First-principles data

r²SCAN+rVV10 with HSE06 band edges gives a calcium-site vacancy in CaAgSbTe₃ [P2₁/m] a transition level above valence band (0/-1) of 0.00 eV, a transition level below conduction band (0/-1) of 1.21 eV, a transition level above valence band (-1/-2) of 0.01 eV and a transition level below conduction band (-1/-2) of 1.21 eV.
r²SCAN with HSE06 band edges predicts that Se vacancy in La2O2Se [P-3m1] has a transition level above valence band (+2/+1) of 1.77 eV, a transition level below conduction band (+2/+1) of 1.61 eV, a transition level above valence band (+1/0) of 2.83 eV and a transition level below conduction band (+1/0) of 0.56 eV.
HSE06 gives Li on Mg's site in spinel MgSc2Se4 [Fd-3m] (remark: further charges may be stable) a transition level above valence band (+1/-1) of 0.10 eV and a transition level below conduction band (+1/-1) of 1.93 eV.
HSE06 gives F on O's site in monoclinic LaTaO4 [P21/c] (site 4e at 0.16 -0.01 0.14) (remark: further charges may be stable) a transition level above valence band (+1/0) of 5.03 eV and a transition level below conduction band (+1/0) of 0.00 eV.
r²SCAN with HSE06 band edges predicts that sulfur incorporated on the oxygen sublattice in Li₄WO₅ [P1̄] (2i site at (0.17, 0.81, 0.57)) (remark: further charges may be stable) has a transition level above valence band (+4/0) of 2.08 eV and a transition level below conduction band (+4/0) of 2.98 eV.
r2SCAN predicts that a pair made of a nitrogen interstitial and a nitrogen interstitial in monoclinic hafnium dioxide (remark: N_i–N_i(+6) may not be converged) has a transition level above valence band (+6/+4) of -0.27 eV.
r²SCAN+rVV10 with HSE06 band edges predicts that a platinum self-interstitial in PtOF₂ [Pca2₁] (remark: further charges may be stable) has a transition level above valence band (+3/+2) of 0.46 eV and a transition level below conduction band (+3/+2) of 1.96 eV.
HSE06 gives N on S's site in MgGa2Se2S2 [R-3m] (remark: further charges may be stable) a transition level above valence band (0/-1) of 0.58 eV and a transition level below conduction band (0/-1) of 1.80 eV.
HSE06 gives iron incorporated on the calcium sublattice in Ca₅Si₂N₆ [C2/m] (4i site at (0.09, 0, 0.71)) a transition level above valence band (+2/+1) of 0.07 eV, a transition level below conduction band (+2/+1) of 3.65 eV, a transition level above valence band (+1/0) of 1.36 eV, a transition level below conduction band (+1/0) of 2.37 eV, a transition level above valence band (0/-1) of 3.16 eV and a transition level below conduction band (0/-1) of 0.56 eV.
r²SCAN+rVV10 with HSE06 band edges predicts that antimony incorporated on the tellurium sublattice in InSiTe₃ [P3̄1m] has a transition level above valence band (+1/0) of 0.20 eV, a transition level below conduction band (+1/0) of 0.75 eV, a transition level above valence band (0/-1) of 0.31 eV and a transition level below conduction band (0/-1) of 0.64 eV.
r²SCAN+rVV10 with HSE06 band edges gives praseodymium incorporated on the barium sublattice in ordered BaSe₀.₈S₀.₂ [Immm] (Wyck. 2a, frac. coords. 0 0 0) (remark: 4f levels left out) a transition level above valence band (+1/0) of 2.80 eV and a transition level below conduction band (+1/0) of 0.04 eV.
r²SCAN with HSE06 band edges gives Be on B's site in CaAlO(BO3) [Ccc2] a transition level above valence band (+2/+1) of 1.14 eV, a transition level below conduction band (+2/+1) of 5.45 eV, a transition level above valence band (+1/0) of 1.16 eV, a transition level below conduction band (+1/0) of 5.43 eV, a transition level above valence band (0/-1) of 1.77 eV and a transition level below conduction band (0/-1) of 4.82 eV.